Simulation summary

* BeCdO$_2$ [Pmn2$_1$]: r2SCAN+D3(BJ) static dielectric constant 12
* NaSnAs [P3m1]: DFT-PBEsol (remark: doubtful) static dielectric constant 19
* SrLaPSe [R3m], (0001) in-plane biaxial strain of +0.8%: DFT-PBEsol (remark: doubtful) static dielectric constant 20
* YLuSi$_2$O$_7$ [C2]: r2SCAN+D3(BJ)-ATM static dielectric constant 9